We ran ωB97M-V//ωB97X-D3(BJ) on gaseous CrOF2⁻ (anion of: difluorooxochromium) and found that its spin multiplicity of the lowest electronic state is 4.
We ran HSE06-D3(BJ)//r²SCAN+rVV10 on the reaction O-H* + SiH2(NEt2)2 → O-SiH2(NEt2)* + HNEt2 (first ligand exchange) on Ge(100)-(2×1), with one OH and one H on each dimer, and every OH on the same side of the row (1.28 nm² cell) (remark: r2SCAN+rVV10 missed its lab check on barriers; crowded by its periodic images) and found that its surface reaction barrier from the adsorbed reactant, E<sub>act</sub> is 0.50 eV, its E<sub>TS</sub> − E(separated reactants) is -0.43 eV, its activation energy of the reverse reaction starting from the adsorbed products is 0.99 eV and its energetic span of the reaction path, desorption included (largest rise from any state to a later one) is 0.50 eV.
When an In atom (bonded to 6 O; 3.99 Å from the defect) at an O vacancy holding two H (charge 0; as two H on metals; the missing O was bonded to 3 In and 1 Zn; nearest metals In at 1.8 Å, Zn at 2.0 Å, In at 2.2 Å, In at 2.6 Å and Ga at 3.5 Å) in amorphous InGaZnO<sub>4</sub> is calculated with LAK on r²SCAN geometries (remark: such values missed their lab check, which had only other elements; a learned potential made the glass; includes a lasting rearrangement of the glass), the ¹¹⁵In NMR quadrupolar coupling parameter C_Q is -289 MHz.
We ran PBEsol ΔSCF on r²SCAN+rVV10 geometries on a Hf atom (in H2HfO2; bonded to 2 O, and to 3 O of the surface) of the adsorbed product of the step O-H* + O-Hf(OH)3* → (O)2Hf(OH)2* + H2O (earlier: HfCl4 binds at O-H and loses Cl as HCl, then H2O replaces the grafted group's Cl with OH, releasing HCl (three times)) on amorphous SiO2 with 4.1 OH per nm² (coverage 0.69 per nm²) (remark: its lab check passed, but had no case like this; one small patch, and a learned potential made the glass; the surface is metastable, as it has a lower form; its calibration, in a metal, may not carry over; the product may have lower forms; less sure for a transition metal in a compound) and found that its BE(Hf 4f7/2) relative to E<sub>vac</sub> of the surface prior to adsorption (single-line experimental calibration) is 22.71 eV.
When the second transition state in the aqueous cleavage of the Si-F bond of Si(OH)2F-F by OH⁻ (3 further explicit waters, etchant at 1 mol/L, associative path; at this point: Si-F breaks) is calculated with ωB97M-V/SMD//B3LYP-D4, the Wiberg bond order (WBO) of the silicon–fluorine bond to the leaving group is 0.22, the charge of the central Si in Knizia's intrinsic atomic orbital scheme is 1.95 e and the intrinsic atomic orbital (IAO) charge of the departing fluorine is -0.64 e.
When HF on NH<sub>2</sub>/OH/NH-terminated amorphous Si<sub>2</sub>N<sub>2</sub>O (1.7/3.4/3.4 groups per nm²) (intact molecule, surface coverage 0.85 nm^-2) is calculated with r²SCAN+rVV10 (remark: one small patch, and a learned potential made the glass; the surface is metastable, as it has a lower form), the E<sub>def</sub>(surface) is 0.23 eV, the deformation energy of the adsorbate is 0.36 eV, the interaction energy (E<sub>int</sub>) of the distorted fragments, adsorbate and surface is -1.50 eV, the E<sub>ads</sub>,nl (nonlocal dispersion part of the adsorption energy) is -0.08 eV, the adsorption-induced change in zero-point energy is 0.05 eV and the highest harmonic wavenumber of the adsorbate is 1857 cm-1.
We ran DFT (PBEsol) on wurtzite AlN doped with 16.7% La on the cation sites (single-domain (0001) epitaxial film, +3% biaxial strain, alloy modeled by one Al<sub>40</sub>La<sub>8</sub>N<sub>48</sub> SQS) (remark: not checked against measurements) and found that its piezoelectric constant e<sub>33</sub> is 1.89 C/m², its piezoelectric constant e<sub>31</sub> is -0.50 C/m², its piezoelectric constant e<sub>15</sub> is -0.38 C/m² and its clamped-film piezoelectric coefficient e<sub>31</sub>,f is -1.28 C/m².
We ran DD-PBE0 on HSE06 geometries on La<sub>Hf</sub> in monoclinic HfO<sub>2</sub> (#14) (charge +1, spin 1, about C1 symmetry, nucleus: Hf with 7 O at 2.00 to 2.31 Å, 2.11 Å from the atom with the most spin) (remark: a lower, rearranged state exists) and found that its spin-up minus spin-down electron count in the atom's Voronoi cell is -0.013 electrons.
We ran LAK ΔSCF on r²SCAN geometries on a Ti atom (bonded to 5 N at 2.05 to 2.15 Å and 1 O at 2.21 Å; in the electrode's outer plane) in a stack of amorphous Ta<sub>2</sub>O<sub>5</sub> film with TiN(001) top and bottom electrodes (remark: atoms' shifts narrowly missed their lab check; one small model of the interface) and found that its Ti 2p3/2 XPS peak position in binding energy (E<sub>F</sub> = 0, calibrated to one measured peak) is 455.25 eV and its Ti 2p chemical shift from the mean binding energy in the electrode interior is 0.26 eV.
When the isolated neutral Rh–Hf diatomic system (minimum-energy electronic state among those found) is calculated with scalar-relativistic r²SCAN, the E<sub>HOMO</sub> at R = 0.35 Å is -3.97 eV, the E<sub>HOMO</sub> at R = 0.4 Å is -2.51 eV, the E<sub>HOMO</sub> at R = 0.45 Å is -3.25 eV, the E<sub>HOMO</sub> at R = 0.5 Å is -3.35 eV, the E<sub>HOMO</sub> at R = 0.6 Å is -3.25 eV and the E<sub>HOMO</sub> at R = 0.7 Å is -3.70 eV.
We ran vdW-DF2 on H<sub>2</sub>S/(2×1)-O/Mo(110) with half a monolayer of threefold-site O (intact molecule, surface coverage 0.89 nm^-2) (remark: not checked against measurements; at best metastable, as a reacted form is lower in r2SCAN+rVV10) and found that its E<sub>ads</sub> (negative for stable adsorption) is -0.49 eV.
When one niobium atom on free-standing graphene with a six-atom hole (one ring) whose 6 rim atoms each carry one fluorine atom is calculated with HSE06+rVV10 on r²SCAN+rVV10 geometries (remark: not checked against measurements; a trap on the path costs more to leave), the cross-layer diffusion barrier starting at the landing site is 0.73 eV.